Crystal & Space group & Case & Functional & Remark & Result & measured \\
\hline
B1 yttrium antimonide & - & - & DFT-PBE & doubtful & average DOS within approximately ±0.4 eV of the Fermi level 0.157 states/eV per atom & - \\
Cs2GeCl6 & Fm-3m & - & DFT-HSE06 & - & calculated energy of the lowest unoccupied state relative to the highest occupied state 3.524 eV & - \\
zhangpeishanite (BaFCl) & - & neutral vacancy on the Cl sublattice, 24-atom cell & DFT-PBE & - & M$_{tot}$ per cell 1 Bohr magnetons; largest local spin magnetic moment μ$_{spin}$ 0.156 Bohr magnetons & - \\
KO$_3$Br & R3m & (11$\bar{2}$0)-oriented surface, 8.9 Å film & PBEsol+D3 & - & ionization potential 6.48 eV & - \\
Ba$_2$SrCo$_3$O$_6$ & C2 & - & DFT-PBE & doubtful: it includes the strain energy of another functional's geometry & formation energy per atom -1.74 eV per atom & - \\
C15 CaAl2 & Fd-3m & neutral N interstitial, 24-atom cell & LAK & - & average DOS within approximately ±0.4 eV of the Fermi level 0.404 states/eV per atom & - \\
cristobalite-type germania & P4$_1$2$_1$2 & (001)-oriented surface, 9.1 Å film & DFT-PBEsol & doubtful: it includes the strain energy of another functional's geometry & surface energy σ 1.54 J/m2 & - \\
2H-gallium(III) phosphide & - & (11$\bar{2}$0)-oriented surface, 3.8 Å film & HSE06@PBE & - & ionization potential 6.29 eV & GaP (F-43m): ionisation energy 6.05 eV \\
In$_2$GaSbAs$_2$ & P3m1 & - & DFT (LDA) & - & calculated VBM–CBM gap 0.00 eV & - \\
Zn$_2$InAl$_3$O$_8$ & Cm & - & MACE-MPA-0 (machine-learned potential) & - & θ$_D$ from the mean sound velocity 568.7 K & - \\
Lu$_2$AlGaB$_8$ & Amm2 & - & DFT-PBEsol & - & bulk modulus K 180 GPa & - \\
Pd5CdAs & P4/mmm & neutral Pd-on-Cd antisite, 28-atom cell & DFT-r2SCAN & - & average DOS within approximately ±0.4 eV of the Fermi level 0.447 states/eV per atom & - \\
Hf4CN3 & Pm-3m & neutral N-on-C antisite, 32-atom cell, from the pure elements & DFT-PBEsol & - & defect formation energy -1.63 eV & - \\
LiLu$_2$Pt & Fm$\bar{3}$m & (110)-oriented surface, 4.8 Å film & DFT-r2SCAN & - & WF 3.40 eV & - \\
Ga2AlP2As & Cm & (010) surface, 5.9 Å film & PBE0@PBE & - & ionization potential 6.16 eV & - \\
TaWN$_2$ & Pmm2 & neutral vacancy on the N sublattice (next to 4 Ta and 2 W), 32-atom cell, from the pure elements & DFT-PBEsol & - & defect formation energy 2.51 eV & - \\
PdSn4 & Ccce & (110) surface, 8.4 Å film & WC & - & average DOS within approximately ±0.2 eV of the Fermi level 0.422 states/eV per atom & - \\
wollastonite-1A (calcium metasilicate) & - & B dopant on a Si site (site 2 of 3), 1 in 6 & DFT-PBEsol & - & ΔE$_{sub}$ 3.76 eV & - \\
orthorhombic platinum silicide & - & - & AM05 & - & average DOS within approximately ±0.2 eV of the Fermi level 0.233 states/eV per atom & - \\
LaAuAl$_3$ & I4mm & - & MACE-MPA-0 (machine-learned potential) & - & cell volume per atom 21.0 Å³/atom & - \\
FeNiB$_2$ & I$\bar{4}$m2 & (100)-oriented surface, 4.4 Å film & DFT-PBE & - & calculated VBM–CBM gap 0.00 eV & - \\
thortveitite-type magnesium pyroarsenate & - & (110)-oriented surface, 5.2 Å film & DFT-PBE & - & E$_{vac}$ − E$_{CBM}$ 4.52 eV & - \\
InGaAlP$_3$ & C222$_1$ & (110)-oriented surface, 5.3 Å film & DFT-PBEsol & - & ⟨d$_{NN}$⟩ 2.364 Å; separation of the film's two opposite outermost atomic planes 6.534 Å; minimum nearest-neighbour distance 2.204 Å & - \\
ZrN & P-3m1 & C substituting for N, 1 in 18 & MACE-MPA-0 (machine-learned potential) & - & ΔE$_{sub}$ 1.73 eV & - \\